Calculated properties

| compound | system | theory | remark | result |
|---|---|---|---|---|
| calcium and germanium co-doped zinc blende GaN, 25 at.% Ca and 25 at.% Ge on the cation sublattice | stress-free, one quasi-random Ga24Ca12Ge12N48 cell | HSE06 on r2SCAN+rVV10 geometries | this method missed its lab check | computed electronic band gap (counting any defect levels) 1.73 eV |
| chlorine substituting for oxygen in amorphous InGaZnO₄ with a low density of 5.53 g/cm³ | at an O site originally bonded to Zn at 2.07 Å, In at 2.09 Å, In at 2.15 Å, Zn at 2.17 Å, Fermi level at the conduction band minimum, against ½Cl2 and ½O2 | HSE06 (relaxed in HSE06) | a learned potential made the glass; not checked against measurements; one site in one model; includes a lasting rearrangement of the glass | formation energy at charge +1 1.66 eV |